Cs3Ag3As2 (R-3m) | DFT (r2SCAN) | volumetric mass density: 5.43 g/cm^3 | energy relative to competing phases: -54 meV per atom | cohesive energy per atom: 2.49 eV per atom
hexagonal Ti2WC3 (P63/mmc) | DFT (r2SCAN) | volumetric mass density: 8.64 g/cm^3 | energy relative to competing phases: -12 meV per atom | cohesive energy per atom: 7.44 eV per atom | density of states at the Fermi energy: 0.04 per eV per atom
rhombohedral silver bismuth diselenide (R-3m) | r2SCAN+D4 | ΔH_f: -0.3 eV per atom [measured: AgBiSe2 (P-3m1): formation enthalpy -94.1 kJ/mol (298 K, EMF)]
tetragonal Cs2UO4 (caesium uranate) (I4/mmm) | DFT (r2SCAN) | volumetric mass density: 6.49 g/cm^3 | energy relative to competing phases: -111 meV per atom | cohesive energy per atom: 5.44 eV per atom [measured: density 6.59 g/cm³ (ceramic, 298 K, theoretical density from X-ray lattice parameters, spark plasma sintered sample, powder XRD)]